Calculated properties

crystal  space group  system  method  remark  result
Ba2AuSe  Cmcm  -  r2SCAN+SOC  -  electronic DOS in a window of about ±0.4 eV centered on the Fermi energy 0.536 states/eV per atom
NaZr3O6  Cm  -  DFT (r2SCAN)  -  electronic DOS in a window of about ±0.4 eV centered on the Fermi energy 0.334 states/eV per atom
orthorhombic Mg2BiVO6  Cmcm, orthorhombic  -  DFT-PBEsol  -  theoretical width of the largest electronic gap close to EF 3.193 eV; theoretical highest occupied to lowest unoccupied eigenvalue gap 3.193 eV
Cu2CdSnS3Se  Cm  neutral Cu vacancy, 32-atom cell, from the pure elements  SevenNet-l3i5 (machine-learned potential)  -  ΔEf 0.61 eV
magnesium tin nitride (MgSnN2)  -  (100) film, about 9 Å thick ({10-10} on the underlying hexagonal axes)  hybrid DFT (HSE06)  -  valence band maximum below the vacuum level 5.31 eV
stannite-type Cu2HgGeS4  -  Bi_Cu, 1 in 8  DFT (r2SCAN)  -  theoretical highest occupied to lowest unoccupied eigenvalue gap 0.000 eV
tetragonal MnIr2Co  I-4m2, tetragonal  -  DFT-PBEsol  -  volume 12.4 Å^3/atom
SnGeSi4  P3m1  neutral Ge vacancy (next to 1 Ge and 3 Si), 36-atom cell  DFT (LDA)  -  electronic DOS in a window of about ±0.4 eV centered on the Fermi energy 0.178 states/eV per atom
tetragonal Be12Nb  I4/mmm, tetragonal  neutral Be_Nb, 52-atom cell, Nb-rich  hybrid DFT (HSE06)  doubtful: it includes the strain energy of another functional's geometry  ΔEf 3.71 eV
cubic TiIrCoSi  F-43m, cubic  -  DFT-PBEsol  not the ground state  magnetic moment 0.50 μB/atom
monoclinic Ti4NbAl5  Cm, monoclinic  Si_Al (next to 6 Al, 2 Nb and 4 Ti), 1 in 15  hybrid DFT (HSE06)  -  electronic DOS in a window of about ±0.4 eV centered on the Fermi energy 0.481 states/eV per atom
orthorhombic Cs4TlBi3  Pmm2, orthorhombic  neutral V_Bi (site 2 of 3), 32-atom cell  hybrid DFT (HSE06)  -  electronic DOS in a window of about ±0.4 eV centered on the Fermi energy 0.409 states/eV per atom